1. Tl<sub>4</sub>In<sub>3</sub>AlS<sub>8</sub> in P6<sub>3</sub>/mmc, #194: HSE06 with spin-orbit coupling where it matters, at 300 K density-of-states mass of the holes in HSE06 1.02 mₑ
2. PtTh<sub>2</sub>N<sub>2</sub> in P-3m1, #164: hybrid DFT (HSE06) calculated least direct gap 1.14 eV, calculated band gap with spin-orbit coupling 0.89 eV
3. Li3Sr2Bi in R-3m, (10-11) surface: r2SCAN+rVV10 surface energy 0.57 J/m²
4. BiOF (100) surface in Pbcm, #57: r2SCAN+D4 ionization potential 7.01 eV
5. Tm3Al5O12 in Ia-3d, interstitial H: the study of a defect (r2SCAN, against HSE06's band edges) defect's formation energy in mid-gap, under the growth that favours it 1.35 eV
6. K2MgSnSe2S2 in P-421m: PBEsol, with faces that a learned potential relaxed and DFT didn't formation energy of a 5 nm particle, from slabs that a learned potential relaxed and DFT didn't -0.928 eV per atom
7. (106) BeHgTe₂ surface in I4̄2d, tetragonal: r2SCAN+rVV10 surface energy 0.36 J/m²
8. MoFeP in Pnma: DFT (r2SCAN) shear modulus 154 GPa, Young's modulus 391 GPa
9. CsZr<sub>2</sub>I<sub>5</sub> in P-1, #2: r2SCAN+rVV10 shear modulus 8 GPa, Young's modulus 21 GPa
10. CaSn<sub>2</sub>Bi (131) surface in Cmcm, #63: r2SCAN+rVV10 work function 3.92 eV
11. Tl2Ti2O7 in Fd-3m: hybrid DFT (HSE06) calculated band gap 0.63 eV
12. AgGaTe<sub>2</sub> (101) surface in I-42d, #122: r2SCAN+rVV10 surface energy 0.44 J/m²